DFT results

At the HSEsol+SOC level, a (001) film of Y2PtSi (about 7 Å thick (on the ordered crystal's own axes)) (remark: doubtful) shows a density of states within about 0.2 eV of the Fermi level of 0.246 states/eV per atom.
According to PBEsol, the (100) surface of V4NiGa in Cmmm (5.9 Å film) has a density of states within about 0.2 eV of the Fermi level of 1.111 states/eV per atom.
At the PBEsol level, the (001) surface of TiPSe in Immm (12.0 Å film) shows a density of states within about 0.2 eV of the Fermi level of 0.449 states/eV per atom.
At the r2SCAN level, the (100) PtCuCaGe2 surface in I-4m2 (t_film = 4.2 Å) shows a density of states within about 0.2 eV of the Fermi level of 0.416 states/eV per atom.
According to r2SCAN, the (110) Au2Ba surface in I41/amd (t_film = 6.3 Å) has a density of states within about 0.2 eV of the Fermi level of 0.165 states/eV per atom.
At the PBEsol level, AlOs in Pm-3m shows a density of states within about 0.2 eV of the Fermi level of 0.635 states/eV per atom and a mean Fermi velocity of 7.103 10⁵ m/s.
At the HSE06 level, the (11-20) AlAuNb surface in P-6m2 (t_film = 13.1 Å) shows a density of states within about 0.2 eV of the Fermi level of 0.340 states/eV per atom.
According to HSE06, the (100) Nb2Si surface in I4/mcm (t_film = 9.2 Å) has a density of states within about 0.2 eV of the Fermi level of 0.570 states/eV per atom.
According to mBEEF, the (101) surface of PtTe in P42/mmc (10.2 Å film) (remark: doubtful) has a density of states within about 0.2 eV of the Fermi level of 0.139 states/eV per atom.
According to HSEsol, the (11-20) surface of CaMgAu2 in R-3m (4.7 Å film) has a density of states within about 0.2 eV of the Fermi level of 0.376 states/eV per atom.
According to PBEsol, the (110) ZnCo2Si surface in P4/mmm (t_film = 15.2 Å) has a density of states within about 0.2 eV of the Fermi level of 0.682 states/eV per atom.
At the HSE06 level, a (110)-oriented film of ZnNaK2F6 (thickness of about 9 Å, with substitution of the outermost F by Cl) shows a density of states within about 0.2 eV of the Fermi level of 0.097 states/eV per atom.